First-principles data

orthorhombic Hf₄NbN₅ (Immm, orthorhombic) by PET-OMat-S (machine-learned potential) → Hill-averaged shear modulus GH 124.4 GPa, E_Hill 321.9 GPa, Hill-averaged Poisson ratio 0.294, longitudinal sound velocity vl (polycrystalline) 5.812 km/s, speed of sound (shear waves, polycrystal) 3.138 km/s, Debye temperature ΘD from the average sound velocity 461.6 K